[transition-state theory on optB88-vdW//r²SCAN+rVV10] wurtzite CoO(0001) with 5.7 bridging OH per nm² (a model of native cobalt oxide), reaction O-H* + Ru(tmm)(CO)3 → O-Ru(CO)3(tmm·H)* (Ru(tmm)(CO)3 = tricarbonyl(trimethylenemethane)ruthenium) at a full inhibitor layer of butylphosphonic acid (bound by BuPO3H2 → PC4H10O3* + H*; 2.8 per nm²), 1.40 nm² cell, gas at 10 Pa (remark: not checked against measurements; a higher saddle may lie on the way; a product has no bond to the surface, and might desorb; a surface atom is drawn up, over an unknown barrier; an unconfirmed saddle; other bonds change too; the true top may be higher; this method nearly closes the oxide's gap; with estimated vibrations): lg(k_rev/s⁻¹), T = 250 °C = 6.3
[r²SCAN+rVV10] Ru(0001) (clean surface), reaction [C4H11O3Si]* + HfCl4 → Cl* + [C4H11O3Si]HfCl3* at a full inhibitor layer of butyltrihydroxysilane (bound by Si(nBu)(OH)3 → SiC4H11O3* + ½ H2; 5.1 per nm²), less one molecule per cell,, 1.57 nm² cell (remark: the reference layer relaxed to a lower form): Hf–O distance between the reacting atoms in the transition state = 2.76 Å, Hf–Cl distance between the reacting atoms in the transition state = 2.69 Å, Cl–Ru distance between the reacting atoms in the transition state = 3.54 Å
[optB88-vdW//r²SCAN+rVV10] amorphous HfO2 with 6.7 OH per nm², reaction O-H* + Mo(NMe2)4 → O-Mo(NMe2)3* + HNMe2 (Mo(NMe2)4 = tetrakis(dimethylamido)molybdenum), 1.19 nm² cell (remark: r2SCAN+rVV10 missed its lab check on barriers; a spin crossing wasn't calculated; its electronic state is in doubt; one patch of a glass that a learned potential made; the path was followed in a higher electronic state): ΔE‡ relative to the separated reactants = -1.20 eV
[transition-state theory on r²SCAN+rVV10] amorphous Si3N4 with 4.3 NH2 and 4.3 NH per nm², reaction N-H* + MoCp2H2 → N-MoH2(C5H5)* + CpH (MoCp2H2 = bis(cyclopentadienyl)dihydridomolybdenum) at a full inhibitor layer of acetic acid (bound by AcOH + NH2* → C2H3O2* + NH3; 4.3 per nm²), less one molecule per cell,, 1.16 nm² cell, gas at 10 Pa (remark: not checked against measurements; its edge-sharing tetrahedra may be unusually reactive; one patch of a glass that a learned potential made; the slab has a lower form; with estimated vibrations): log10 of the first-order pre-exponential factor for reaction of the adsorbed species in s⁻¹ at 250 °C = 11.5, lg(k/s⁻¹) for the reaction starting from the adsorbed state, 250 °C = -21.4
[transition-state theory on rev-vdW-DF2//r²SCAN+rVV10] Ge(100)-(2×1):H with one H per dimer atom, reaction Ge-H* + SnCl4 → Ge-SnCl3* + HCl, 1.28 nm² cell, gas at 10 Pa (remark: this method missed its lab check on sticking probabilities; an approximate top, which may be no true saddle): lg(k/s⁻¹) for the reaction starting from the adsorbed state, 250 °C = 4.2
[transition-state theory on rev-vdW-DF2//r²SCAN+rVV10] Mo(110) (clean surface), MoCl5 adsorbed on a full inhibitor layer of octylphosphonic acid (bound by OctPO3H2 → PC8H18O3* + ½ H2; 5.9 per nm²), less one molecule per cell,, 1.54 nm² cell (remark: not checked against measurements; each molecule is taken to wait as the bound ion; the adsorbed precursor is ionized, so this holds only at about one per cell; the reference layer relaxed to a lower form; with estimated vibrations): Arrhenius activation energy for molecular desorption (400 °C) = 1.24 eV, log10(k_des/s⁻¹) for molecular desorption at 250 °C = 4.9, log10(k_des/s⁻¹) for molecular desorption at 400 °C = 7.6, log10(k_des/s⁻¹) for molecular desorption at 550 °C = 9.3
[transition-state theory on rev-vdW-DF2//r²SCAN+rVV10] bare W(110), reaction HfCl4 → HfCl3* + Cl* at a full inhibitor layer of 3-hexyne (bound by hexyne → C6H9* + ½ H2; 3.4 per nm²), less one molecule per cell,, 1.48 nm² cell, gas at 10 Pa (remark: not checked against measurements; from a constrained structure, not a true saddle; the top may be a constrained point on the way into the layer; with estimated vibrations): Arrhenius activation energy at 250 °C, relative to the adsorbed state = 0.21 eV, lg(k_rev/s⁻¹), T = 250 °C = -0.8
[transition-state theory on rev-vdW-DF2//r²SCAN+rVV10] clean (100) surface of TiN, reaction MoCl5 → MoCl4* + Cl* at a full inhibitor layer of phenol (bound by phenol → C6H5O* + ½ H2; 5.6 per nm²), 1.78 nm² cell, gas at 10 Pa (remark: not checked against measurements; from a constrained structure, not a true saddle; its electronic state is in doubt; the adsorbed precursor is ionized, so this holds only at about one per cell; the top may be a constrained point on the way into the layer; with estimated vibrations): Arrhenius activation energy at 400 °C, relative to the adsorbed state = 5.20 eV, lg(k/s⁻¹) for the reaction starting from the adsorbed state, 400 °C = -28.1
[transition-state theory on ωB97M-V//r²SCAN+rVV10] amorphous WO3 with 4.1 OH per nm² (a model of tungsten's native oxide), reaction C5H13O2Si* + H* → C3H8 + C2H6O2Si* at a full inhibitor layer of trimethoxy(propyl)silane (bound by Si(nPr)(OMe)3 + H* → SiC5H13O2* + CH4O; 2.0 per nm²), 1.46 nm² cell (remark: r2SCAN+rVV10 missed its lab check on layers' densities and losses; a higher saddle may lie on the way; a lower path may exist; one patch of a glass that a learned potential made; with estimated vibrations): log10 of the first-order rate constant of the forward reaction in s⁻¹ at 250 °C = -8.9
[transition-state theory on HSE06-D3(BJ)//r²SCAN+rVV10] amorphous SiO2 with 4.1 OH per nm², reaction O-H* + Ni(dmap)2 → O-Ni(dmap)* + Hdmap (Ni(dmap)2 = bis(1-dimethylamino-2-propoxo)nickel), 1.45 nm² cell, gas at 10 Pa (remark: not checked against measurements; one patch of a glass that a learned potential made; the slab has a lower form; with estimated vibrations): −kB d ln k_des/d(1/T) of the gaseous product at 250 °C = 1.24 eV, log10 k_des (k_des in s⁻¹) for the gaseous product at 250 °C = 7.9
[r²SCAN+rVV10] Cu(110) (clean surface), reaction MoCl5 → MoCl4* + Cl* at a full inhibitor layer of butanethiol (bound by BuSH → C4H9S* + ½ H2; 5.6 per nm²), less one molecule per cell,, 1.08 nm² cell (remark: not checked against measurements; the inhibitors move aside, over an unknown barrier; the top may be a constrained point on the way into the layer): ΔE‡ relative to the separated reactants = -1.46 eV, ΔETS = ETS(with inhibitor) − ETS(without inhibitor), best site on each surface = 3.46 eV
[r²SCAN+rVV10] model native oxide of Mo: a-MoO₃, 4.1 OH nm⁻², reaction [C6H6N]* + Ru(tmm)(CO)3 → [C6H6N]Ru(tmm)(CO)2* + CO (Ru(tmm)(CO)3 = tricarbonyl(trimethylenemethane)ruthenium) at a full inhibitor layer of aniline (bound by aniline + OH* → C6H6N* + H2O; 2.7 per nm²), less one molecule per cell,, 1.46 nm² cell (remark: not checked against measurements; a structure isn't fully relaxed; from a constrained structure, not a true saddle; one patch of a glass that a learned potential made): ΔE‡ relative to the separated reactants = 1.17 eV, activation energy from the adsorbed state = 2.16 eV